When the reaction N-H* + B2H6 → N-B2H5* + H2 on amorphous Si3N4 with 4.3 NH2 and 4.3 NH per nm² (1.16 nm² cell) is calculated with optB88-vdW//r2SCAN+rVV10 (remark: not checked against measurements; its edge-sharing tetrahedra may be unusually reactive; one patch of a glass that a learned potential made; other bonds change too; the slab has a lower form), the reaction energy with the products still adsorbed, referenced to the separated reactants is -0.92 eV, the overall reaction energy, separated reactants to separated products is -0.82 eV and the E_des of the gaseous product is 0.10 eV.